Calculations on a surface O atom (bonded to 4 La; 0.7 Å below the adsorbate-free surface's top heavy atom) beside intact adsorbed aniline on unfunctionalized (0001) face of hexagonal La2O3 (coverage 0.83 per nm²) with r2SCAN+rVV10 yield a smallest bond length d(O–La) of 2.35 Å and a maximum O–La bond length of 2.80 Å.